Computed values

crystal, space group, case, functional, remark, result
CoPd8, "I4/mmm, tetragonal", -, r2SCAN meta-GGA, -, density of electronic states g(E) within roughly 0.2 eV on either side of the Fermi level 0.975 states/eV per atom; spin polarization near the Fermi level -54.67 %; Hill shear modulus 61.71 GPa; VRH Young's modulus 166.1 GPa; single-crystal elastic constant C11 279.0 GPa; single-crystal elastic constant C12 108.7 GPa
Mg3ZrTi2Pd6, "Immm, orthorhombic", -, DFT (PBEsol), -, lowest ω_opt(Γ) (< 0 if imaginary) 54.62 cm-1
BAl2N3, "Cmc21, orthorhombic", -, DSH, -, calculated min. direct gap 7.009 eV
LuNbN2, "P63/mmc, hexagonal", -, r2SCAN meta-GGA, -, lowest ω_opt(Γ) (< 0 if imaginary) 86.47 cm-1
AuInPd, "R-3m, rhombohedral", -, DFT (PBEsol), -, density 12.37 g/cm^3; mean nearest-neighbour distance 2.725 angstrom; unit-cell edge length a 4.431 angstrom; c-axis lattice parameter 19.80 angstrom; average Pd-site bond length (4 nearest neighbors) 2.733 angstrom
TiSiTaC3, "Imm2, orthorhombic", -, DFT-LDA, doubtful: it includes the strain energy of another functional's geometry, formation energy per atom -0.22 eV per atom
ordered PtSe0.5S0.5, "Fmmm, orthorhombic", -, DFT-LDA, doubtful: it includes the strain energy of another functional's geometry, PtS–PtSe mixing energy (P42/mmc endmembers as reference) 24.20 meV/atom
delafossite PdCoO2, R-3m, -0.75% uniaxial strain along [1-100], r2SCAN meta-GGA, -, lowest ω_opt(Γ) (< 0 if imaginary) 161.8 cm-1
CsAlSe2, "Ama2, orthorhombic", -, r2SCAN+D3(BJ)-ATM, -, lowest ω_opt(Γ) (< 0 if imaginary) 24.43 cm-1; ε_∞ (isotropic average) 3.405; isotropically averaged refractive index n(λ → ∞) 1.845
ScFe2In, "Fm-3m, cubic", -, HSE06 hybrid DFT, -, density of electronic states g(E) within roughly 0.2 eV on either side of the Fermi level 0.744 states/eV per atom; spin polarization near the Fermi level -56.33 %; largest local magnetic moment (spin contribution) 3.169 μB
ordered Hg0.25Zn0.75Te0.75S0.25, "Cm, monoclinic", -, HSE06 hybrid DFT, -, calculated E_g 1.09 eV
Fe2IrZn, P4/mmm, -, DFT (PBEsol), without LO-TO splitting, maximum zone-center phonon frequency (no LO-TO splitting) 265 cm-1
InAl3BiAs3, "Pm, monoclinic", -, r2SCAN meta-GGA, -, orientationally averaged effective hole mass (harmonic average) 0.175 m_0
ScCuAu3Sn, "R3m, rhombohedral", -, r2SCAN meta-GGA, -, density of electronic states g(E) within roughly 0.4 eV on either side of the Fermi level 0.582 states/eV per atom; max. Γ phonon freq. (computed cell) 248.6 cm-1
MgLuAlO4, "Imma, orthorhombic", -, HSE06 hybrid DFT, -, density 5.965 g/cm^3; mean nearest-neighbour distance 1.984 angstrom; unit-cell edge length a 5.973 angstrom; b lattice parameter 6.292 angstrom; c-axis lattice parameter 8.601 angstrom; average Lu-site bond length (6 nearest neighbors) 2.174 angstrom
MnFe2, Cmcm, -2.4% biaxial strain in the (100) plane, r2SCAN meta-GGA, without LO-TO splitting, maximum zone-center phonon frequency (no LO-TO splitting) 344 cm-1